Computed values

Task: estimate the DFT-r2SCAN result for an O atom (bonded to 2 Ga and 1 Zn; 2.68 Å from the defect) at interstitial H (charge -1; as H on metal; nearest metals Ga at 1.9 Å, In at 1.9 Å, Ga at 3.2 Å, Ga at 3.2 Å and Ga at 3.4 Å) in am-InGaZnO₄ (remark: not checked against measurements; a learned potential made the glass; usually not the lowest form at this charge; includes a lasting rearrangement of the glass; without the cell's charged background, about 0.2 eV higher per unit of positive charge; with the core hole its sign may differ).
Answer: initial-state O 1s binding-energy shift (relative to its element's mean in the defect-free film) -0.62 eV and initial-state O 1s binding-energy shift (relative to the same atom without the defect) -0.03 eV

Task: estimate the rev-vdW-DF2 result for the reaction CCCHCHCC* → CHCHCC* + C2* on Si/Ti-terminated C54-TiSi2(131) (axes a < b < c) (remark: not checked against measurements).
Answer: reaction energy (each species adsorbed separately) 0.14 eV

Q: What does harmonic transition-state theory on RPBE//rev-vdW-DF2 give for the elementary step SiIOH* + * → OH* + SiI* on tetragonal MoSi₂(112) with Si termination (remark: no saddle, as the path falls straight to the products; further bonds break past the saddle)?
A: The log10 of the forward rate constant in s⁻¹ (200 °C) is 11.5, the log10 of the forward rate constant in s⁻¹ (300 °C) is 11.7 and the log10 of the forward rate constant in s⁻¹ (400 °C) is 11.9.

Q: What does B3LYP-D4/C-PCM with 12 explicit outer waters give for [ZnF₂(H₂O)₄]⁰(aq) (octahedral structure, 2S + 1 = 1)?
A: The mean bond length from Zn to F is 2.080 Å, the mean bond length from Zn to water is 2.141 Å, the number of hydrogen bonds donated to the outer waters is 7 and the number of hydrogen bonds accepted from the outer waters is 7.

Task: estimate the RPBE//r2SCAN+rVV10 result for the reaction ZrH3* + F* → Zr vacancy + ZrH3F(g) at a top Zr atom (originally bonded to 6 F) on (100) crystal plane of beta-phase ZrF₄, as a surface (1.54 nm² surface cell) (remark: not checked against measurements).
Answer: desorption energy of the etch product 1.25 eV

Task: estimate the RPBE result for a Sn-on-Co substitution in cobalt monosilicide (No. 198) (remark: not checked against measurements; may not be converged with the cell's size).
Answer: formation energy relative to that of Sn's most stable site (extreme Co-rich limit, where a native defect costs no energy) 4.41 eV, formation energy relative to that of Sn's most stable site (extreme Si-rich limit, where a native defect costs no energy) 0.96 eV and formation energy relative to that of Sn's most stable site (chemical potentials midway between their two extremes) 2.69 eV

Q: What does DFT-HSE06 give for a Ca-on-Hf substitution in m-hafnium oxide (net spin moment: 0 μB for charge 0, 1 μB for charge -1, metastable defect configuration for charge -1) (remark: one charge is never the lowest (negative U); one vibration describes it poorly; from an extrapolated curve; such values missed their lab check)?
A: The Huang Rhys factor (charge 0, from the geometry of charge -1) is 36.

Q: What does DFT-HSE06 give for a Ca substitutional in cubic diamond (carbon) (charge state -2) (remark: from a small supercell, whose images affect the defect strongly)?
A: The distance from Ca to C (the 4 nearest C) is 1.94 Å and the stretching force constant between Ca and C (the 4 nearest C) is 27.1 eV/Å².

Task: estimate the rev-vdW-DF2 result for SiHN(C(CH3)(NCH3))(CH3) adsorbed on Sc/Si-terminated ScSi(010) (axes c < a < b) (remark: the program warned about an electronic state).
Answer: N-Si bond length within the adsorbate 2.01 Å and Si-H bond length within the adsorbate 1.59 Å

Q: What does RPBE + defect scattering theory give for Al vacancy in AuAl (P21/m) (the 2e Al site whose nearest neighbor is Au at 2.59 Å, cell with β = 92°) (remark: not checked against measurements)?
A: The residual resistivity in the dilute limit (averaged over directions) is 11.2 μΩ cm per at.%.

Task: estimate the PBEsol on HSE06 geometries result for a C-on-N substitution in disilicon dinitride oxide (No. 36) (charge 0, spin 1/2, about C1 symmetry, nucleus: O with 2 Si at 1.62 to 1.63 Å, 2.82 Å from the atom with the most spin).
Answer: isotropic ¹⁷O hyperfine coupling a -4.39 MHz, axial ¹⁷O hyperfine coupling b (A∥ = a + 2b) -4.00 MHz, quadrupole coupling eQVzz/h of ¹⁷O -4.85 MHz and net spin on the atom (in its Voronoi cell) 0.025 electrons

Task: estimate the ωB97X-D3(BJ) result for gaseous Ta(tBu)Cl4 (name: (tert-butyl)tetrachlorotantalum).
Answer: Hirshfeld charge on the Ta atom 0.63 e, Hirshfeld charge on the tert-butyl ligand -0.02 e, least positive Hirshfeld charge on one Cl atom -0.16 e and most positive Hirshfeld charge on one Cl atom -0.15 e

Task: estimate the r2SCAN+rVV10 with PBEsol's Born charges and ε∞ result for Mg/Nb-substituted SrTiO₃ in the perovskite structure (1 Ti-site Mg and 2 Ti-site Nb per 4 f.u.) (most stable configuration found, fully relaxed, P1 symmetry, pseudocubic a ≤ b ≤ c, clamped single-domain values at 0 K) (remark: this method missed its lab check; a very soft mode makes the permittivity uncertain along one axis; functionals disagree on how polar it is; the cell is polar, so this may be a frozen ferroelectric's response; omits the quantum motion that keeps real SrTiO3 non-polar).
Answer: lowest principal static permittivity 69.6, middle principal static permittivity 89.2 and highest principal static permittivity 266

Task: estimate the rev-vdW-DF2 result for the decomposition of surface-bound CHCCH to surface-bound CHC and CH on silicon-terminated TaSi₂(10-12) (remark: this method missed its lab check; the surface itself rearranges).
Answer: activation barrier from the adsorbed reactant 1.17 eV

Task: estimate the LDA + Landauer transport result for the fcc Cu(111) / 1 atomic plane of hcp Ru(0001) / fcc Cu(111) junction (layers named in order from the bottom, domain matching 13:12:13 in surface cells, strain within 1.8%, close-packed rows offset in azimuth by 16° then 16° relative to the preceding layer, two leads crystallographically aligned) (remark: the same calculation in r2SCAN missed its lab check on sharp joins of pure metals; an idealized interface; a layer is distorted or partly rebuilt; its magnetic state is unsure; a lower structure may exist).
Answer: specific resistance 0.445 fΩ m², mean electron reflection probability 33.1 % and Landauer conductance per area 0.7434 ×10¹⁵ S/m²

Task: estimate the RPBE on rescaled r2SCAN geometries result for Al3Sc (Pm-3m) (remark: not checked against measurements).
Answer: bulk ballistic conductance per area at 300 K (along [1-21]) 0.556 ×10¹⁵ S/m²

Q: What does HSE06//r2SCAN+rVV10 give for the reaction OH(surface) + 1/2 F2(g) → F(surface) + 1/2 O2(g) + 1/2 H2(g) on hydroxylated rutile SnO2(110), with 4.7 terminal OH and 4.7 bridging OH per nm², after replacing 0.8 OH per nm² by F (1.29 nm² surface cell) (remark: not checked against measurements; sensitive to the slab's thickness)?
A: The mean reaction energy (from zero up to this coverage) is -0.54 eV.

Task: estimate the RPBE result for adsorption structure of OH on unterminated cubic TaN(100), distorted (molecular adsorption, coverage 0.65 nm⁻²) (remark: the same calculation in r2SCAN+rVV10 missed its lab check; the thin slab distorts; the surface is metastable, as it has a lower form).
Answer: adsorption energy (negative if bound) -4.14 eV

Q: What does HSE06 on r2SCAN geometries give for an O atom (bonded to 2 In, 1 Ga and 1 Zn; 3.03 Å from the defect) at an O vacancy holding one H (charge +1; as H on metal; the missing O was bonded to 1 In, 2 Ga and 1 Zn; nearest metals Ga at 1.8 Å, Zn at 1.9 Å, In at 2.6 Å, Ga at 2.9 Å and Ga at 3.3 Å) in amorphous In-Ga-Zn oxide (In:Ga:Zn = 1:3:6) (remark: such values missed their lab check; a learned potential made the glass; includes a lasting rearrangement of the glass; the sign means little, as η is near 1)?
A: The quadrupole coupling C_Q of ¹⁷O is 4.37 MHz.

Q: What does DFT-r2SCAN give for an unsupported (100) film with a thickness of 0.16 nm, made of molybdenum (No. 229) (1-atomic-layer slab) (remark: the relaxation wasn't fully converged; magnetic here, unlike the bulk, perhaps spuriously)?
A: The density of states at the Fermi level is 1.12 states/(eV atom).

Q: What does PBE0-D3(BJ)//ωB97X-D3(BJ) give for gaseous Pt(OH)⁻ (singlet, anion of: hydroxoplatinum)?
A: The electronic energy of the triplet relative to the singlet is 0.41 eV.

Q: What does DFT-HSE06 give for O interstitial near the amorphous HfO₂/amorphous InGaZnO₄ interface (1.4 Å inside a-InGaZnO₄ from interface 1, coordinated by 1 O (q = +2) or by 1 Ga and 3 Zn (q = -2)) (remark: one site in one model; includes a wider rearrangement of the stack; the defect moves or rebonds away from this site; this method missed its lab check)?
A: The effective correlation energy U (charge 0) is 1.68 eV and the effective correlation energy U (charge -1) is -0.70 eV.

Task: estimate the r2SCAN+rVV10 result for NMe3 adsorbed on bare β-Mo2N(001) (molecular adsorption, coverage 0.69 nm⁻²) (remark: the surface is metastable, as it has a lower form).
Answer: net Bader charge on the adsorbate -0.01 e and work function change on adsorption -0.64 eV

Q: What does DFT-r2SCAN give for the polar Pca2₁ phase of ZrO₂ with 6.25 cat.% Ce (in-plane cell vectors of the polar phase's (001) plane scaled by -3% biaxial strain, own orientation of lowest energy, one special quasi-random Zr₃₀Ce₂O₆₄ cell) (remark: not checked against measurements)?
A: The shortest edge of the pseudocubic cell is 4.946 Å, the middle edge of the pseudocubic cell is 5.146 Å and the longest edge of the pseudocubic cell is 5.364 Å.